| Crystal | Symmetry | Functional | Remark | Total magnetic moment per atom [μB per atom] |
|---|---|---|---|---|
| monoclinic Rb<sub>3</sub>InHfO<sub>5</sub> | C2/m | DFT-r2SCAN | - | 0.0 |
| vacancy-ordered double perovskite Rb2SnCl6 | Fm-3m | HSEsol | - | 0.0 |
| tetragonal Y<sub>4</sub>Ga<sub>3</sub> | P4/mmm | DFT-r2SCAN | - | 0.0 |
| triclinic Sb<sub>2</sub>OCl<sub>8</sub> | P1 | r2SCAN+D4 | - | 0.0 |
| monoclinic Ge<sub>2</sub>SiO<sub>6</sub> | C2 | r2SCAN+rVV10 | - | 0.0 |
| orthorhombic Ba<sub>2</sub>InBSe<sub>5</sub> | Pmc2<sub>1</sub> | DFT-r2SCAN | - | 0.0 |
| CaAs3 | P-1 | r2SCAN+rVV10 | - | 0.0 |
| CaLa2MgAl2 | P-3m1 | DFT-PBE | - | 0.0 |
| tetragonal NdThGeP | I4<sub>1</sub>md | DFT-r2SCAN | 4f moments left out | 0.0 |
| orthorhombic CdNi<sub>2</sub>O<sub>4</sub> | Imma | r2SCAN+U | - | 0.3 |
| CuMn5O8 | I-4m2 | DFT-r2SCAN | - | 0.7 |
| tetragonal Au<sub>2</sub>WSe<sub>4</sub> | I-42m | r2SCAN+rVV10 | - | 0.0 |
| triclinic V<sub>5</sub>O<sub>11</sub> | P-1 | r2SCAN+U | - | 0.2 |
| cubic K<sub>3</sub>MnSe<sub>4</sub> | I-43m | DFT-r2SCAN | - | 0.0 |
| Cs5I4Br | Immm | r2SCAN+rVV10 | - | 0.0 |
| triclinic S<sub>2</sub>O<sub>3</sub>Cl<sub>4</sub> | P1 | r2SCAN+D4 | - | 0.0 |